## hafnon (hafnium silicate), Sc incorporated on the Hf sublattice (Sc_Hf), total spin moment of 1 μB in the 0 charge state and 0 μB in the -1 charge state
DD-r2SCAN results
remark: the same atoms are lower as another defect
ΔQ (0/-1): 2.98 amu^½ Å
maximum atomic displacement between charge states 0 and -1: 0.24 angstrom

## silicon adatom on rhenium (0001)
transition-state theory on r2SCAN+rVV10 results
remark: this method missed its lab check on barriers
single-path hopping rate in the most favorable direction at 25 °C: 1.8e+08 s⁻¹
single-path hopping rate in the most favorable direction at 100 °C: 1.4e+09 s⁻¹
single-path hopping rate in the most favorable direction at 250 °C: 1.4e+10 s⁻¹
single-path hopping rate in the most favorable direction at 400 °C: 4.8e+10 s⁻¹

## sinoite (disilicon dinitride oxide), complex formed by Al incorporated on the Si sublattice and a N vacancy (Al_Si–V_N), lowest-energy configuration for each charge state
r2SCAN results
remark: not checked against measurements
E(0/-1) - E_VBM: 3.47 eV
pressure derivative of the (0/-1) level position above the valence-band maximum: 39 meV/GPa
pressure coefficient of EC − ε(0/-1): 27 meV/GPa

## aqueous cleavage of the Ge-Ge bond of GeH(GeH3)2-GeH3 (a cluster model of germanium) by F⁻ with NH4⁺, 1 M pre-complexed etchant, +3 explicit H2O, direct reaction, no adduct formed
PBE0-D3(BJ)/SMD//B3LYP-D4 results
remark: this method missed its lab check; ωB97M-V's barriers for Ge and SiGe are far above those from measured etch rates
largest free energy barrier at 25 °C measured from the reactants or any preceding minimum: 163.3 kJ/mol
decadic logarithm of the Eyring–Polanyi rate per bond in s⁻¹ at 25 °C with the pre-formed etchant complex at 1 mol dm⁻³: -15.8

## cubic aluminum arsenide, complex formed by Be incorporated on the Al sublattice and an As vacancy (Be_Al–V_As), charge -1, Cs symmetry, atom: the defect's Be, with 3 As as neighbours
r2SCAN results
largest principal self-force constant with all other atoms frozen: 9.28 eV/Å²
second-largest eigenvalue of the single-atom Hessian (all other atoms frozen): 9.17 eV/Å²
on-site force constant along the softest direction (all other atoms fixed): 2.82 eV/Å²

## cubic PtAl2 (platinum dialuminide) in No. 225, fluorite phase, (111)[1-10] shear deformation with the remaining strain components free to relax
r2SCAN results
energy increase ΔE relative to the unsheared crystal at 1.4% shear strain: 0.4 meV/atom
energy increase ΔE relative to the unsheared crystal at 3.5% shear strain: 2.6 meV/atom
energy increase ΔE relative to the unsheared crystal at 7% shear strain: 10.0 meV/atom
energy increase ΔE relative to the unsheared crystal at 8.8% shear strain: 15.1 meV/atom

## amorphous InGaZnO4 (cooled at 3 K/ps), O atom (bonded to 3 In and 1 Zn; 3.89 Å from the defect) at an O vacancy with one H 2.2 Å away (charge -1; as H on metal; the missing O was bonded to 2 Ga and 1 Zn; the metals nearest to the vacant site are Ga at 1.6 Å, Ga at 1.6 Å, Zn at 2.1 Å, Ga at 3.2 Å and Zn at 3.4 Å)
r2SCAN results
remark: such values missed their lab check; a learned potential made the glass; metals trap two of the electrons, and in HSE06 such forms are almost never as stable as charge +1
nuclear quadrupole coupling constant C_Q of ¹⁷O: 2.40 MHz
ηQ: 0.89

## unmodified platinum (111), ordered monolayer of the phosphonic acid C6H6F9O3P (R-PO(OH)2 → RPO3H* + ½ H2, R = 1H,1H,2H,2H-perfluorohexyl), coverage 3.75 molecules nm⁻², 1 per surface cell
r2SCAN+rVV10 on rev-vdW-DF2 geometries results
remark: not checked against measurements
SAM formation energy per molecule vs the unfunctionalized surface and gas-phase precursor (negative if exothermic): -1.54 eV
work function Φ of the uncoated substrate: 5.85 eV

## bixbyite indium(III) oxide in No. 206, complex formed by Ti incorporated on the In sublattice and an In vacancy (Ti_In–V_In), In sites with 6 O ligands, mean bond length 2.18 Å, and 6 O ligands, mean bond length 2.19 Å, net spin moment 1 μB when the charge is -1 and 0 μB when it is -2, metastable geometry at charge -1
HISS results
remark: one charge is never the lowest (negative U); such values missed their lab check
Franck–Condon shift dFC in charge state -1, from the geometry of charge state -2: 1.24 eV
S (q = -1, from the q = -2 geometry): 38
effective vibrational quantum ħΩ at charge -1 along the generalized coordinate Q between charge states -1 and -2: 29 meV
Franck–Condon shift dFC in charge state -2, from the geometry of charge state -1: 1.32 eV
S (q = -2, from the q = -1 geometry): 36
effective vibrational quantum ħΩ at charge -2 along the generalized coordinate Q between charge states -1 and -2: 33 meV

## HCl-mediated In–O bond scission in the In2O3 model cluster InCl2(H2O)-OIn(OH)2(H2O) in water, 1 M pre-complexed etchant, +3 explicit H2O, new metal-ligand bond forms first
PBE0-D3(BJ)/SMD//B3LYP-D4 results
remark: this method missed its lab check; the metal has fewer neighbors than in many solids, so may react far more easily than its film; the metal may hold too few waters; ωB97M-V's barriers on metals are below measured ones; forms with a further bridge, which can be much lower, were left out
largest free energy barrier at 25 °C measured from the reactants or any preceding minimum: 33.1 kJ/mol
decadic logarithm of the Eyring–Polanyi rate per bond in s⁻¹ at 25 °C with the pre-formed etchant complex at 1 mol dm⁻³: 7.0

## F in-diffusion saddle point for the Si termination of ZrSi2(021), axes c < a < b, the most weakly bound atom of an adsorbed layer of 9.8 F atoms/nm² (6 per cell), with the others left on the surface, between its most stable site up to 2.58 Å deep and that 2.58 to 5.16 Å deep
rev-vdW-DF2 results
remark: the saddle leads to a state with another adatom moved
greatest distance moved by a host atom under the combined influence of the cell's F atoms: 0.78 angstrom
F-induced host strain energy (supercell total for all F atoms): 3.46 eV

## F-covered AlN(0001) (3 F per 4 topmost Al), surface Al atom (bonded to F and 3 N; 1.7 Å below the adsorbate-free surface's top heavy atom; one of 3 alike) beside intact adsorbed pyridine, adsorbate coverage of 1.00 per nm²
PBEsol ΔSCF on r2SCAN+rVV10 geometries results
remark: its lab check passed, but had no case like this; the slab has an unscreened polarization field; the slab's own field lowers the top's lines by roughly 0.55 eV against the substrate's; a bond of the surface opens
ΔEB(Al 2p3/2) relative to the substrate line: -0.30 eV

## InAlP2 (P-4m2) with Zn on 12.5% of the In sites (1.4×10²¹ cm⁻³), ordered alloy, periodic array of neutral dopants, at the undoped r2SCAN lattice, no spin-orbit coupling
TASK on r2SCAN geometries results
remark: not checked against measurements
ΔEV on doping (host-core aligned): 0.132 eV
Bloch character retained by the valence band edge: 97 %
Zn contribution to the valence band maximum: 4.1 %
change in CBM energy due to doping, with the host atom cores as reference: 0.126 eV
spectral weight retained by the conduction band edge: 100 %
Zn-projected weight of the conduction-band edge: 2.7 %

## amorphous In-Ga-Zn-O (In:Ga:Zn = 1:3:6), In atom (bonded to 6 O at 2.11 to 2.37 Å), sample 6, generated by quenching, no defect introduced
r2SCAN results
remark: such values missed their lab check, which had only other elements; a learned potential made the glass
quadrupole coupling constant C_Q of ¹¹⁵In: 187 MHz
ηQ: 0.85

## bare wurtzite ZnO(10-10), ordered monolayer of the amine C18H39N (R-NH2 → RNH2*, R = octadecyl), 4.47 molecules per nm², 3 per cell
optB88-vdW on rev-vdW-DF2 geometries results
remark: this kind of calculation missed its lab check; such changes were mostly too negative
coating-induced work function change Δφ from the vacuum level shift under flat-band conditions: -2.60 eV

## gaseous Rh(acac)(chd), name: (acetylacetonato)(1,3-cyclohexadiene)rhodium
G0W0@ωB97X-D3(BJ)//ωB97X-D3(BJ) results
remark: not checked against measurements
IE of occupied level 31, numbered from the top with degenerate levels merged: 23.6 eV
IE of occupied level 32, numbered from the top with degenerate levels merged: 24.3 eV
IE of occupied level 33, numbered from the top with degenerate levels merged: 26.3 eV
IE of occupied level 34, numbered from the top with degenerate levels merged: 31.0 eV

## Al(CH3)3 adsorbed on the PF3-precovered (3.3 nm⁻²), Al/Co-terminated CoAl(110) surface, slab cell with a surface area of 0.91 nm²
optB88-vdW//rev-vdW-DF2 results
remark: the same calculation in rev-vdW-DF2 missed its lab check on clean surfaces; it may split as it lands
Ead (negative = bound): -0.82 eV

## HfZrO4 (HZO) in No. 7, complex formed by Mg incorporated on the Hf sublattice and Ti incorporated on the Hf sublattice (Mg_Hf–Ti_Hf), atomically ordered alloy, global-minimum geometry for each charge state q
HSE06 results
remark: the pair may not be bound; the supercell may bias an open shell's anisotropy; not checked against measurements
formation energy shift per percent of tensile biaxial (001) strain, q = -3, at EF = EV: -16 meV/%
strain sensitivity of the charged-state formation energy at the VBM, q = -3, uniaxial tensile stress along [100], signed per unit tensile strain: 52 meV/%

## indium-doped wurtzite ZnO (8.33% of the cation sites) with 4.17% compensating cation vacancies, unstressed single-domain crystal, disorder represented by a single Zn42In4O48 quasirandom cell
r2SCAN+rVV10 results
remark: not checked against measurements
piezoelectric coefficient e33: 1.91 C m⁻²
piezoelectric coefficient e31: -0.56 C m⁻²
piezoelectric coefficient e15: -0.46 C m⁻²
effective thin-film piezoelectric coefficient e31,f: -1.73 C m⁻²

## Ge(111), with one H on each top Ge atom, recoil ejection of H from the surface, kick along the outward normal to the H atom, which has 1 H-Ge bond to the surface and is outermost, 1.25 nm² cell at 0 K
r2SCAN results
remark: on a coarse k-mesh that may miss the band edges
computed slab Eg before the momentum kick: 1.52 eV

## hexagonal HfB2 (hafnium diboride) in No. 191, Al_i diffusion
optB86b-vdW on r2SCAN geometries results
remark: not checked against measurements; may not be converged with the cell's size
solution energy at the highest saddle point, relative to bulk Al: 13.12 eV

## monoclinic zirconium dioxide, interstitial C atom (C_i), spin state with total moment 1 μB for defect charge +3 and 0 μB for defect charge +2, metastable form of the defect at charge +3
HSE06 results
remark: one charge is never the lowest (negative U); such values missed their lab check
Franck–Condon shift dFC in charge state +3, from the geometry of charge state +2: 1.22 eV
S (q = +3, from the q = +2 geometry): 26
effective vibrational quantum ħΩ at charge +3 along the generalized coordinate Q between charge states +3 and +2: 41 meV
Franck–Condon shift dFC in charge state +2, from the geometry of charge state +3: 1.56 eV
S (q = +2, from the q = +3 geometry): 29
effective vibrational quantum ħΩ at charge +2 along the generalized coordinate Q between charge states +3 and +2: 50 meV

## 3-atom Mn cluster on θ-TaN(0001) terminated by one monolayer of NH in the next N positions
PBEsol results
remark: an idealized termination; the same calculation in r2SCAN+rVV10 missed its lab check; reactions weren't searched for, so a lower one may exist
energy of a surface-bond-breaking form relative to the ground-state intact form: -2.02 eV

## bare Co(0001), ordered monolayer of the carboxylic acid C12H25NO2 (R-COOH → RCOO* + ½ H2, R = 11-aminoundecyl), 5.44 molecules per nm², 2 per cell
r2SCAN+rVV10 on rev-vdW-DF2 geometries results
remark: not checked against measurements
SAM formation energy per molecule vs the unfunctionalized surface and gas-phase precursor (negative if exothermic): -2.09 eV
work function Φ of the uncoated substrate: 5.12 eV